At the PET-OMat, Reuss's bound at 300 K, on a structure that the potential relaxed and DFT didn't level, Mn2SiO4 (Pnma) shows a K0 of 108 GPa. In the lab, Mn2SiO4 (Pnma) shows a bulk modulus of 128 GPa (298 K, isothermal).